Calculated properties

* Mg1 Te1 in Fm-3m, #225: DFT (r2SCAN) (remark: without LO-TO splitting) top zone-centre optical mode 145 cm⁻¹; vs experiment: Mg1 Te1 (phase not stated): zone-centre TO phonon = 235 cm⁻¹ (300 K, Raman spectroscopy)